DFT results

Si at the Σ3 (111)[1-10] symmetric tilt grain boundary (coherent twin) in fcc Cu (substituting for Cu, 1.51 solute atoms per nm²) was studied in r2SCAN (remark: the solute's site lies off the boundary plane), where its shortest Si–Cu interatomic distance equals 2.52 Å, its Bader charge of the Si solute equals 0.09 e and its extra boundary-normal displacement of the grains compared with the clean boundary (positive = expansion) equals 0.00 Å.